DFT results

Task: estimate the B3LYP-D4/C-PCM with no outer waters result for [Mn(C6H4N3)(H2O)5]⁺(aq) (octahedral, sextet, ligand bound by 1 ring N; ligand, in any protonation state: benzotriazole) (remark: a structure keeps a stray imaginary mode).
Answer: manganese–ring nitrogen bond length 2.191 Å, minimum Mn–O(H2O) bond distance 2.197 Å and max. manganese–water bond length r(Mn–O_w) 2.256 Å

Task: estimate the B3LYP-D4/C-PCM with no outer waters result for [Mn(C3H4N2)(OH)(H2O)4]⁺(aq) (octahedral, sextet, ligand bound by 1 ring N, protonated at ring N; ligand, in any protonation state: pyrazole).
Answer: manganese–ring nitrogen bond length 2.225 Å, Mn–OH bond length 2.053 Å, minimum Mn–O(H2O) bond distance 2.275 Å and max. manganese–water bond length r(Mn–O_w) 2.284 Å